DFT results

When SnCs₂As₂ in Ibam is calculated with r2SCAN+rVV10 (remark: elastically unstable), the mass density is 4.52 g/cm3.
When eta-Co₃W₃C is calculated with DFT (r2SCAN), the mass density is 14.6 g/cm3.